DFT results

formula & space group & functional & refractive index anisotropy (Δn) & refraction index \\
\hline
Pb3GeTe4 & I-43m & r2SCAN, of the electrons alone, at long wavelengths & 0.000 & 4.677 \\